Q: What does r²SCAN give for Ag substituting for Au in CaMg2Au2 (space group P2/m) (1 in 12)?
A: The length of lattice vector a is 4.201 Å, the b-axis length is 6.319 Å, the cell length c is 4.211 Å, the ⟨d⟩ from the doped site to its 5 NNs is 2.788 Å and the relative variation of the volume per atom is 0.344 %.

Q: What does r²SCAN give for Y9Al3S2O (space group P-3m1)?
A: The density of states N(E) averaged over approximately EF ± 0.4 eV is 0.610 states/eV per atom.

Q: What does r²SCAN give for the point defect Zr_Ga in L12 Fe3Ga (space group Pm-3m, cubic) (site fraction 1/8)?
A: The density of states N(E) averaged over approximately EF ± 0.4 eV is 0.505 states/eV per atom, the spin polarisation near the Fermi level is -48.83 %, the net μ_spin per cell is 56.36 μ_B and the largest on-site spin moment is 2.514 μ_B.

Q: What does r2SCAN+D4 give for tetragonal Ca1 Sr4 Te5 (space group I4/mmm, tetragonal) (remark: doubtful)?
A: The effective mass of electrons is 0.36 m₀.

Q: What does rev-vdW-DF2 give for the point defect v_Zn⁰ (site 3 of 4) in orthorhombic S1 Se6 Zn7 (space group Imm2, orthorhombic) (28-atom simulation cell) (remark: doubtful)?
A: The net μ_spin per cell is 0.197 μ_B and the largest on-site spin moment is 0.055 μ_B.

Task: estimate the HSE result for the point defect As_Ge (9-fold site) in monoclinic Au2 Ge3 Sr2 (space group P21/m, monoclinic) (site fraction 1/12).
Answer: density of states N(E) averaged over approximately EF ± 0.4 eV 0.224 states/eV per atom

Task: estimate the r²SCAN result for monoclinic Mo1 N3 W2 (space group C2, monoclinic).
Answer: density of states N(E) averaged over approximately EF ± 0.4 eV 0.530 states/eV per atom

Task: estimate the r2SCAN+rVV10 result for the point defect v_Hf⁰ (site 3 of 3) in monoclinic Hf3 S2 Se8 Ta2 (space group Cm, monoclinic) (30-atom simulation cell).
Answer: density of states N(E) averaged over approximately EF ± 0.4 eV 0.216 states/eV per atom

Q: What does PBEsol+DMFT give for Mn5FeCo4 (space group P4/mmm)?
A: The calculated band-gap energy is 0.00 eV.

Task: estimate the MACE-MPA-0 (machine-learned potential) result for a (110)-oriented surface of tetragonal Cu1 Pt1 Zr4 (space group P4/mmm, tetragonal) (t_film = 9.3 Å).
Answer: γ_surf 1.55 J m-2

Task: estimate the r²SCAN result for the point defect S_Cl in tetragonal Br1 Cl1 Li2 (space group I-42d, tetragonal) (site fraction 1/8).
Answer: calculated largest energy gap near the Fermi level 4.803 eV and calculated ε(lowest unoccupied) − ε(highest occupied) 0.000 eV

Q: What does HSE give for hexagonal Cs1 Sb1 Sn1 (space group P63mc, hexagonal)?
A: The E_f is -0.38 eV atom⁻¹.

Q: What does GGA-PBEsol give for Y4InGa3Al8 (space group I4/mmm)?
A: The E_f is -0.47 eV atom⁻¹.

Task: estimate the GGA-PBEsol result for hexagonal C2 Ga1 Mo2 Ti1 (space group P63/mmc, hexagonal).
Answer: density of states N(E) averaged over approximately EF ± 0.4 eV 0.432 states/eV per atom

Q: What does GGA-PBEsol give for a neutral Ta vacancy in Ta2W3C5 (space group P-6m2) (40-atom cell)?
A: The density of states N(E) averaged over approximately EF ± 0.4 eV is 0.365 states/eV per atom.

Task: estimate the HSE result for the point defect Rh_Cu in stannite-type Cu2ZnSnSe4 (site fraction 1/8) (remark: doubtful: the moment doesn't fit the electron count, so bands are partly filled on this k-mesh).
Answer: calculated ε(lowest unoccupied) − ε(highest occupied) 0.000 eV, net μ_spin per cell 2.25 μ_B and largest on-site spin moment 1.385 μ_B

Task: estimate the mBEEF result for monoclinic Ag2 Ba2 Ca3 (space group C2/m, monoclinic).
Answer: density of states N(E) averaged over approximately EF ± 0.2 eV 0.867 states/eV per atom

Q: What does BEEF-vdW give for a (11-20)-oriented surface of trigonal I1 O6 Rh1 Sr1 (space group P312, trigonal) (t_film = 5.2 Å) (remark: doubtful: it includes the strain energy of another functional's geometry)?
A: The γ_surf is 0.72 J m-2.

Q: What does r²SCAN give for a (110)-oriented surface of tetragonal Al1 Ta1 Ti1 W1 (space group P4mm, tetragonal) (t_film = 9.2 Å)?
A: The average nearest-neighbor distance is 2.695 Å, the film thickness t from the outermost nuclear positions is 7.474 Å and the shortest interatomic distance is 2.624 Å.

Task: estimate the HLE17 result for YScGa6Al4N12 (space group C2).
Answer: effective mass of electrons 0.30 m₀

Q: What does r²SCAN give for a (11-20)-oriented surface of rhombohedral At1 Ba1 Bi1 Sr1 (space group R3m, rhombohedral) (t_film = 5.0 Å)?
A: The γ_surf is 0.43 J m-2.

Task: estimate the optB88-vdW result for the (001) surface of RuAsTe (space group P21/c) (11.7 Å film) (remark: doubtful: it includes the strain energy of another functional's geometry).
Answer: γ_surf 1.22 J m-2

Q: What does GGA-PBEsol give for a (001)-oriented surface of tetragonal Ag2 Mg4 Sr1 (space group P42/mnm, tetragonal) (t_film = 6.8 Å)?
A: The work function is 3.39 eV.

Task: estimate the vdW-DF-cx result for the point defect v_Pt⁰ (next to 2 Ge and 10 Pt) in cubic Ge1 Pt7 (space group Fm-3m, cubic) (Ge-rich limit, 32-atom supercell) (remark: doubtful: it includes the strain energy of another functional's geometry).
Answer: defect formation energy 1.03 eV

Q: What does MS0 give for the point defect Cu_i⁰ in monoclinic Ba1 Cr1 O6 Se1 (space group C2, monoclinic) (27-atom supercell, elemental reference states) (remark: doubtful: it includes the strain energy of another functional's geometry)?
A: The defect formation energy is 0.08 eV.

Task: estimate the HSE result for the (110) surface of V4Mo4Cr (space group I4/mmm) (12.8 Å film).
Answer: work function 4.69 eV

Task: estimate the r²SCAN result for a (010)-oriented surface of orthorhombic Co1 Mo3 Ni2 Si3 (space group Imm2, orthorhombic) (t_film = 4.0 Å).
Answer: γ_surf 2.03 J m-2

Q: What does PBEsol+DMFT give for the point defect v_Br⁰ (next to 3 Cd) in rhombohedral Br4 Cd1 Mn1 (space group R-3m, rhombohedral) (24-atom simulation cell)?
A: The maximum long-time d-shell magnetic moment in the paramagnetic phase is 4.878 μ_B and the maximum short-time (τ = 0) d-shell moment is 4.890 μ_B.

Task: estimate the HSE result for tetragonal Au4 Cu4 Ge1 (space group I4/mmm, tetragonal).
Answer: density of states N(E) averaged over approximately EF ± 0.4 eV 0.232 states/eV per atom

Q: What does r²SCAN give for the point defect Ta_Ti (site 2 of 2) in rhombohedral La4 O12 Ti3 (space group R-3, rhombohedral) (site fraction 1/6)?
A: The length of lattice vector a is 5.588 Å, the cell length c is 26.30 Å, the ⟨d⟩ from the doped site to its 6 NNs is 1.990 Å and the relative variation of the volume per atom is 1.262 %.

Task: estimate the r²SCAN result for tetragonal Cr1 N5 Nb2 Ta2 (space group I4mm, tetragonal) (remark: not the ground state).
Answer: average volume per atom 10.4 Å³/atom

Q: What does HSE give for tetragonal Cr1 O6 Sc2 (space group I-42m, tetragonal)?
A: The calculated band-gap energy is 3.20 eV.